Calculated properties

compound; system; theory; remark; electric displacement field at the center of the film [μC/cm²]
t-KNbO3(001) (space group P4mm) between Ru-terminated RuAl(001) electrodes in short circuit; thickness 16 cation planes, NbO2 at the lower interface and KO at the upper, CsCl-type RuAl electrodes at the film's in-plane lattice constant, abrupt interfaces, one domain, P↓ pointing away from the top interface; r2SCAN+rVV10; "not checked against measurements; the electrode is strained by up to 5.8%; sensitive to the k-mesh; carriers spilled into the film in r2SCAN+rVV10, so barriers and fields reflect a pinned band edge, not the interface"; 31.2
ferroelectric orthorhombic (Pca2_1) ZrO2(111) sandwiched between short-circuited Cr(111) electrodes; film thickness 6 cation planes, BCC Cr electrodes strained to the film, sharp interfaces, single domain, cubic fluorite reference for P; r2SCAN+rVV10; "not checked against measurements; the electrode is strained by up to 6.5%; an electrode reconstructed; sensitive to spin"; 39.7